Calculated properties

formula, case, method, anharmonic fundamental wavenumber (along this mode alone) [cm-1], anharmonic first-overtone wavenumber [cm-1], anharmonic fundamental wavenumber (with D in place of H) [cm-1], anharmonic H/D wavenumber ratio, anharmonic change of the wavenumber (from the harmonic one) [%]
zinc blende ZnS, "Vac_Zn–Hᵢ pair, charge -1, C3v symmetry, local vibrational mode: the highest of 3, mainly a stretch of S-H", r2SCAN, 2359, 4571, 1724, 1.369, -5.6